When YScAl2N4 (space group R3m, rhombohedral) is calculated with PET-OMat-S (machine-learned potential) (remark: without LO-TO splitting), the highest optical phonon frequency at Γ is 687 cm^-1. We ran HLE17 on the Hf2Co2Au (100) surface (space group P4/mbm, tetragonal) (film 3.5 angstroms in thickness) and found that its WF is 4.34 eV.